DFT results

r²SCAN on r²SCAN+rVV10 geometries predicts that one N2 molecule in a-HfAl2O5 (at one cell's bottleneck, in a ring of 4 Al, 1 Hf and 5 O atoms, centred 1.92 Å from the nearest atom of the undisturbed glass, closest contact N to Hf 2.29 Å) (remark: not checked against measurements; a learned potential made the glass; for the intact gas, which may also react with the glass) has an overall permeation barrier along the optimal minimum-energy path (MEP) through the glass, referenced to the isolated gas species of 4.55 eV.
r²SCAN+rVV10 predicts that one HF molecule in amorphous GeO2 (remark: not checked against measurements; a learned potential made the glass; in some cells a lower path may be missing, or the gas reacts beyond the saddle, or one of the path's saddles is unconfirmed, so the barrier may be too low) has an overall permeation barrier along the optimal minimum-energy path (MEP) through the glass, referenced to the isolated gas species (5-cell median) of -0.19 eV, a permeation barrier including zero-point energy, from the gas phase to the top of the easiest path through the glass (median over 5 cells) of -0.12 eV, an energy barrier for diffusion along the easiest path through the glass (highest point minus lowest-energy site, median of 5 supercells) of 0.58 eV and a zero-point-corrected migration barrier (maximum along the most favorable pathway through the glass, referenced to the deepest site, median of 5 simulation cells) of 0.56 eV.
r²SCAN on r²SCAN+rVV10 geometries gives one He atom in a-LaAlO3 (at one cell's bottleneck, in a ring of 1 Al, 3 La and 4 O atoms, centred 1.21 Å from the nearest atom of the undisturbed glass, closest contact He to O 2.15 Å) (remark: not checked against measurements; a learned potential made the glass; bonds of the glass change; the top is approximate, as no saddle converged) an overall permeation barrier along the optimal minimum-energy path (MEP) through the glass, referenced to the isolated gas species of 1.30 eV and an E_TS − E_min for diffusion (TS: highest point of the easiest path through the glass, min: lowest-energy site) of 1.07 eV.
r²SCAN+rVV10 gives one He atom in boron-doped amorphous silica (4 B per 15 Si, Si30B8O72 supercell) (at one cell's bottleneck, in a ring of 8 Si, 3 B and 11 O atoms, centred 1.99 Å from the nearest atom of the undisturbed glass, closest contact He to O 2.34 Å) (remark: not checked against measurements; the glass is a bond-switching model) an overall permeation barrier along the optimal minimum-energy path (MEP) through the glass, referenced to the isolated gas species of 0.20 eV, an E_TS − E_min for diffusion (TS: highest point of the easiest path through the glass, min: lowest-energy site) of 0.24 eV and a ZPE correction to the permeation barrier of 0.04 eV.
r²SCAN+rVV10 predicts that one triplet O2 molecule in a-SiOCN containing 11 at.% H (Si40O40N18C10H14 cell) (at one cell's bottleneck, in a ring of 12 Si, 5 C, 4 N and 3 O atoms, centred 1.34 Å from the nearest atom of the undisturbed glass, closest contact O to H 2.14 Å) (remark: not checked against measurements; the glass is a bond-switching model; the search can miss sites where the gas takes an electron or reacts; the barrier is only a lower bound for its path) has an overall permeation barrier along the optimal minimum-energy path (MEP) through the glass, referenced to the isolated gas species of 0.46 eV, an E_TS − E_min for diffusion (TS: highest point of the easiest path through the glass, min: lowest-energy site) of 0.79 eV and a ZPE correction to the permeation barrier of 0.04 eV.
rev-vdW-DF2 on r²SCAN+rVV10 geometries predicts that one Kr atom in a-Si:H (10% H, H12Si108 cell) (at one cell's bottleneck, in a ring of 8 Si atoms, centred 2.17 Å from the nearest atom of the undisturbed glass, closest contact Kr to Si 2.82 Å) (remark: not checked against measurements; a learned potential made the glass; bonds of the glass change; a lower path may be missing) has an overall permeation barrier along the optimal minimum-energy path (MEP) through the glass, referenced to the isolated gas species of 5.13 eV and an E_TS − E_min for diffusion (TS: highest point of the easiest path through the glass, min: lowest-energy site) of 5.26 eV.
r²SCAN+rVV10 predicts that one Ne atom in a-MgSiO3 (at one cell's bottleneck, in a ring of 3 Mg, 3 Si and 6 O atoms, centred 1.63 Å from the nearest atom of the undisturbed glass, closest contact Ne to O 2.33 Å) (remark: not checked against measurements; a learned potential made the glass; bonds of the glass change) has an overall permeation barrier along the optimal minimum-energy path (MEP) through the glass, referenced to the isolated gas species of 1.63 eV, an E_TS − E_min for diffusion (TS: highest point of the easiest path through the glass, min: lowest-energy site) of 1.54 eV and a ZPE correction to the permeation barrier of 0.03 eV.
r²SCAN+rVV10 predicts that one H2 molecule in a-La2Si2O7 (remark: not checked against measurements; a learned potential made the glass; in some cells a lower path may be missing, or the barrier is only a lower bound for its path, or a structure isn't fully relaxed, or the top is approximate, as no saddle converged) has an overall permeation barrier along the optimal minimum-energy path (MEP) through the glass, referenced to the isolated gas species (5-cell median) of 0.97 eV, a permeation barrier including zero-point energy, from the gas phase to the top of the easiest path through the glass (median over 5 cells) of 1.13 eV, an energy barrier for diffusion along the easiest path through the glass (highest point minus lowest-energy site, median of 5 supercells) of 1.09 eV and a zero-point-corrected migration barrier (maximum along the most favorable pathway through the glass, referenced to the deepest site, median of 5 simulation cells) of 1.12 eV.
r²SCAN on r²SCAN+rVV10 geometries gives one HF molecule in organosilicate glass (SiCOH) with CH2 as a quarter of its bridges (modelled as Si32C16O48H32) (at one cell's bottleneck, in a ring of 8 Si, 2 C and 6 O atoms, centred 2.17 Å from the nearest atom of the undisturbed glass, closest contact H to O 1.57 Å) (remark: not checked against measurements; the glass is a bond-switching model) an overall permeation barrier along the optimal minimum-energy path (MEP) through the glass, referenced to the isolated gas species of 0.11 eV and an E_TS − E_min for diffusion (TS: highest point of the easiest path through the glass, min: lowest-energy site) of 0.55 eV.
r²SCAN+rVV10 predicts that one NO molecule in a-As2Se3 (at the bottleneck of one simulation cell, centered 1.83 Å from the nearest atom of the unperturbed glass, shortest guest–host contact N···Se 2.56 Å) (remark: not checked against measurements; a learned potential made the glass; the search can miss sites where the gas takes an electron or reacts; a lower path may be missing) has an overall permeation barrier along the optimal minimum-energy path (MEP) through the glass, referenced to the isolated gas species of 0.57 eV, an E_TS − E_min for diffusion (TS: highest point of the easiest path through the glass, min: lowest-energy site) of 0.88 eV and a ZPE correction to the permeation barrier of 0.03 eV.
r²SCAN+rVV10 gives one Xe atom in normal-density amorphous SiO2 generated by bond switching (at one cell's bottleneck, in a ring of 8 Si and 8 O atoms, centred 2.06 Å from the nearest atom of the undisturbed glass, closest contact Xe to O 2.81 Å) (remark: not checked against measurements; the glass is a bond-switching model) an overall permeation barrier along the optimal minimum-energy path (MEP) through the glass, referenced to the isolated gas species of 2.48 eV, an E_TS − E_min for diffusion (TS: highest point of the easiest path through the glass, min: lowest-energy site) of 2.72 eV and a ZPE correction to the permeation barrier of 0.02 eV.
r²SCAN on r²SCAN+rVV10 geometries gives one triplet O2 molecule in amorphous Si44O66 cell representing SiOₓ at x = 1.5 (at one cell's bottleneck, in a ring of 7 Si and 7 O atoms, centred 2.32 Å from the nearest atom of the undisturbed glass, closest contact O to O 2.50 Å) (remark: not checked against measurements; the glass is a bond-switching model; the search can miss sites where the gas takes an electron or reacts) an overall permeation barrier along the optimal minimum-energy path (MEP) through the glass, referenced to the isolated gas species of 0.83 eV and an E_TS − E_min for diffusion (TS: highest point of the easiest path through the glass, min: lowest-energy site) of 0.92 eV.
r²SCAN+rVV10 predicts that one Ne atom in a-Y2Si2O7 (remark: not checked against measurements; a learned potential made the glass) has an overall permeation barrier along the optimal minimum-energy path (MEP) through the glass, referenced to the isolated gas species (5-cell median) of 1.93 eV, a permeation barrier including zero-point energy, from the gas phase to the top of the easiest path through the glass (median over 5 cells) of 1.97 eV, an energy barrier for diffusion along the easiest path through the glass (highest point minus lowest-energy site, median of 5 supercells) of 1.96 eV and a zero-point-corrected migration barrier (maximum along the most favorable pathway through the glass, referenced to the deepest site, median of 5 simulation cells) of 1.98 eV.
PBE0-D3(BJ) on r²SCAN+rVV10 geometries predicts that one H2O molecule in a-TiSi2O6 (at one cell's bottleneck, in a ring of 4 Ti, 6 Si and 10 O atoms, centred 2.05 Å from the nearest atom of the undisturbed glass, closest contact H to O 1.82 Å) (remark: not checked against measurements; a learned potential made the glass; a lower path may be missing) has an overall permeation barrier along the optimal minimum-energy path (MEP) through the glass, referenced to the isolated gas species of 0.19 eV and an E_TS − E_min for diffusion (TS: highest point of the easiest path through the glass, min: lowest-energy site) of 1.22 eV.
r²SCAN on r²SCAN+rVV10 geometries gives one NO molecule in a-SiBCN containing 8 at.% H (Si28B24N54C8H10 cell) (at one cell's bottleneck, in a ring of 8 Si, 3 B and 11 N atoms, centred 1.95 Å from the nearest atom of the undisturbed glass, closest contact O to H 2.00 Å) (remark: not checked against measurements; the glass is a bond-switching model; the search can miss sites where the gas takes an electron or reacts; for the intact gas, which may also react with the glass) an overall permeation barrier along the optimal minimum-energy path (MEP) through the glass, referenced to the isolated gas species of 0.96 eV.
rev-vdW-DF2 on r²SCAN+rVV10 geometries predicts that one Ar atom in amorphous Ga2O3 (at one cell's bottleneck, in a ring of 5 Ga and 5 O atoms, centred 1.69 Å from the nearest atom of the undisturbed glass, closest contact Ar to O 2.38 Å) (remark: not checked against measurements; a learned potential made the glass; bonds of the glass change) has an overall permeation barrier along the optimal minimum-energy path (MEP) through the glass, referenced to the isolated gas species of 4.11 eV and an E_TS − E_min for diffusion (TS: highest point of the easiest path through the glass, min: lowest-energy site) of 3.34 eV.
rev-vdW-DF2 on r²SCAN+rVV10 geometries gives one Kr atom in a-ZrSiO4 (at the bottleneck of one simulation cell, centered 1.65 Å from the nearest atom of the unperturbed glass, shortest guest–host contact Kr···O 2.58 Å) (remark: not checked against measurements; a learned potential made the glass; bonds of the glass change; what the saddle joins is unconfirmed) an overall permeation barrier along the optimal minimum-energy path (MEP) through the glass, referenced to the isolated gas species of 3.79 eV and an E_TS − E_min for diffusion (TS: highest point of the easiest path through the glass, min: lowest-energy site) of 3.69 eV.